Computed values

Task: estimate the r2SCAN meta-GGA result for FeMg₂SrH₈ in P3̄m1, No. 164 (300 K).
Answer: cubic force at classical thermal amplitudes (% of harmonic) 19, percentage contribution of four-phonon processes to the scattering of heat-carrying phonons 8 and tunnelling contribution as a percentage of thermal conductivity 3

Task: estimate the r2SCAN meta-GGA result for SrWN3 in C2/m (at 600 K).
Answer: cubic force at classical thermal amplitudes (% of harmonic) 20, percentage contribution of four-phonon processes to the scattering of heat-carrying phonons 9 and tunnelling contribution as a percentage of thermal conductivity 8

Task: estimate the r2SCAN+U result for Sr₆YCrB₆O₁₈ in R3̄, No. 148 (300 K).
Answer: cubic force at classical thermal amplitudes (% of harmonic) 14, percentage contribution of four-phonon processes to the scattering of heat-carrying phonons 8 and tunnelling contribution as a percentage of thermal conductivity 17

Q: What does r2SCAN meta-GGA give for ZnCaAsF in P4/nmm, No. 129 (300 K)?
A: The cubic force at classical thermal amplitudes (% of harmonic) is 22, the percentage contribution of four-phonon processes to the scattering of heat-carrying phonons is 10 and the tunnelling contribution as a percentage of thermal conductivity is 5.